HSE run on CoFe₅ (Amm2, No. 38), +2.4% uniaxial strain along [100], other dimensions held finished: average DOS within approximately ±0.2 eV of the Fermi level = 0.420 states/eV per atom, degree of spin polarisation around EF = -52.92 %, largest on-site spin moment = 2.954 Bohr magnetons